Simulation summary

isolated Co adatom on H-covered Ru(0001) (1 ML H, fcc sites) / r2SCAN+rVV10 / distance to the nearest H atom (at the easiest hop's saddle) 1.64 Å / height above the clean surface's outermost atom (at the easiest hop's saddle) 0.98 Å / Bader charge (at the easiest hop's saddle) 0.50 e / magnitude of its Hirshfeld spin moment (at the easiest hop's saddle) 2.08 μB
single Co adatom on 4H-SiC(0001), with one H on each top Si atom / r2SCAN+rVV10 / distance to the nearest H atom (at the easiest hop's saddle) 1.67 Å / height above the clean surface's outermost atom (at the easiest hop's saddle) 0.18 Å / Bader charge (at the easiest hop's saddle) 0.12 e / magnitude of its Hirshfeld spin moment (at the easiest hop's saddle) 1.15 μB
single Si adatom on Si(111), with one H on each top Si atom / r2SCAN+rVV10 / distance to the nearest H atom (at the easiest hop's saddle) 2.20 Å / height above the clean surface's outermost atom (at the easiest hop's saddle) 0.06 Å / magnitude of its Hirshfeld spin moment (at the easiest hop's saddle) 0.00 μB